According to PBEsol on r2SCAN geometries, substitutional indium on an titanium site in a-Ti$_{42}$C$_{17}$N$_{41}$ (mean over sites) (remark: not checked against measurements; a learned potential made the glass; some hops differ from the host atom's; sites were chosen for an easy hop of the host's atom) has a binding energy to a neighboring Ti vacancy (positive = attractive) of 0.66 eV.
At the r2SCAN + Kubo-Greenwood on PBEsol geometries level, randomly distributed substitutional P on Si sites in WSi$_{2}$ (I4/mmm) (3.2 per 100 lattice sites, or 5% of the Si sites, atoms at rest, averaged over directions) (remark: not checked against measurements; the extrapolation to zero broadening is over 20% unsure; the cells have too few levels near the Fermi level for a sure extrapolation; the host has few or slow carriers, so it may be off severalfold) shows a ρ$_{res}$ of 10.1 μΩ·cm and a ρ$_{res}$/c (c = defect concentration) of 3.2 μΩ cm per % of sites.
According to harmonic transition-state theory on r2SCAN+rVV10//rev-vdW-DF2, the reaction HCOOH* → HCOO* + H* on Rh(111) (remark: the same calculation in rev-vdW-DF2 missed its lab check on barriers; the slab's lower magnetic state isn't used) has a log10 of the rate constant of the forward reaction in s⁻¹ at 200 °C of 10.6, a log10 of the rate constant of the forward reaction in s⁻¹ at 300 °C of 11.0, a log10 of the rate constant of the forward reaction in s⁻¹ at 400 °C of 11.3, a log10 of the reverse rate constant in s⁻¹ at 300 °C, per site at unit coverages of 4.0 and a log10 of the reaction probability per gas-surface collision at 300 °C of 0.0.
At the HSE06 level, tetragonal P42/nmc Hf$_{0.5}$Zr$_{0.5}$O$_{2}$ with Ce substituting 25% of the cations (stress-free, one quasi-random Hf12Zr12Ce8O64 cell) (remark: the same calculation in r2SCAN+rVV10 missed its lab check; the tetragonal cell is distorted, and is tetragonal only on average) shows an average low-frequency dielectric constant at constant strain of 44.9, a minimum principal value of the static relative permittivity tensor at fixed strain of 22.9, a second-largest principal static permittivity at constant strain of 51.0 and a highest principal static k value at fixed strain of 60.8.